[DFT-r2SCAN] CdS(10-10) contacted by Zr5Si3: interfacial energy = -0.396 J/m^2
[DFT-r2SCAN] K on InAs(001): interfacial energy = -0.410 J/m^2
[DFT-r2SCAN] Si(111) contacted by Cr3Si: interfacial energy = 1.51 J/m^2
[DFT-r2SCAN] CdZnTe2(001) contacted by Ti3SiC2: interfacial energy = -0.783 J/m^2
[DFT-r2SCAN] GaP(001) contacted by Zn: interfacial energy = 0.543 J/m^2
[DFT-r2SCAN] GaP(001) contacted by Pd: interfacial energy = -1.49 J/m^2
[DFT-r2SCAN] InAs(001) contacted by Tl: interfacial energy = 0.561 J/m^2
[DFT-r2SCAN] TiSi2 on InAlP2(110): interfacial energy = 1.06 J/m^2
[DFT-r2SCAN] ZnSe(001) contacted by TiSi2: interfacial energy = 1.14 J/m^2
[DFT-r2SCAN] Na on Si(111): interfacial energy = 0.182 J/m^2
[DFT-r2SCAN] GaP(110) contacted by Re: interfacial energy = 1.27 J/m^2
[DFT-r2SCAN] Ga2AsP(110) contacted by Sb: interfacial energy = 0.616 J/m^2